| crystal | symmetry | theory | highest polar longitudinal optical phonon frequency [cm⁻¹] | experiment |
|---|---|---|---|---|
| SrY2Te4 | P2/m | r²SCAN and r²SCAN+rVV10 | 206 | - |
| Ca3 Mn1 O6 Zn1 | R-3c | r²SCAN+U and HSE06 | 691 | - |
| Al2 In1 Sb3 | Cc | r²SCAN and r²SCAN+rVV10 | 325 | - |
| YAG (yttrium aluminium garnet) | Ia-3d | r2SCAN meta-GGA | 856 | - |
| Rb2 Te5 | C2/m | r²SCAN and r²SCAN+rVV10 | 169 | - |
| CsSbF6 | R-3 | r2SCAN meta-GGA | 674 | - |
| Mg7Mn5O12 | P3m1 | r²SCAN+U and HSE06 | 691 | - |
| Be1 S2 Zn1 | Cm | r2SCAN meta-GGA | 607 | - |
| fergusonite holmium orthoniobate | - | r2SCAN meta-GGA | 845 | - |
| rock-salt aluminium nitride | - | r2SCAN meta-GGA | 904 | AlN (P63mc): zone-centre LO phonon 916 cm⁻¹ |
| Ba2TaVO6 | I4/mmm | r²SCAN+U and HSE06 | 711 | - |
| Li7 Nb1 O6 | R3 | r2SCAN meta-GGA | 798 | - |
| ordered Mg0.5Zn0.5SiP2 | I-4 | r2SCAN meta-GGA | 512 | - |
| F3 S1 Sr3 | R-3 | r2SCAN meta-GGA | 339 | - |
| Fe1 Ga1 O6 Sb1 | C2/c | r²SCAN+U and HSE06 | 738 | - |
| HfZr3O8 | P1 | r2SCAN meta-GGA | 791 | - |